Calculated properties

non-crystalline InGaZnO₄ formed by cooling at 270 kelvin per picosecond, O atom (bonded to 2 In, 1 Ga and 1 Zn; 3.44 Å from the defect) at interstitial H (charge -1; as a hydroxyl; nearest metals Ga at 2.4 Å, In at 2.6 Å, In at 2.6 Å, Zn at 3.0 Å and Ga at 3.2 Å) | r²SCAN (remark: not checked against measurements; a learned potential made the glass; it may ionize in a larger cell; metals trap two of the electrons, and in HSE06 such forms are almost never as stable as charge +1; includes a lasting rearrangement of the glass; without the cell's charged background, about 0.2 eV higher per unit of positive charge; with the core hole its sign may differ) | initial-state O 1s core-level binding energy shift relative to the O average in the defect-free film: 0.12 eV | O 1s binding energy shift in the initial-state approximation, relative to the same atom without the defect: -0.03 eV